Task: estimate the r2SCAN ΔSCF on r2SCAN+rVV10 geometries result for a surface W atom (bonded to 10 W, and to S of the adsorbate; level with the adsorbate-free surface's top heavy atom; one of 3 alike) beside reacted H2S (split into S (on W) and 2 × H (on W)) on clean (110) surface of tungsten (areal coverage of 0.88 per square nanometer) (remark: its lab check passed, but had no case like this; other products may be lower).
Answer: tungsten 4f7/2 electron binding energy below the Fermi level after calibration against a single experimental peak 31.29 eV, binding energy offset of the tungsten 4f7/2 photoemission peak from the substrate's own peak -0.10 eV, initial-state contribution to the W 4f7/2 core-level shift relative to the substrate peak 0.03 eV and W 4f7/2 final-state shift vs. the substrate line -0.13 eV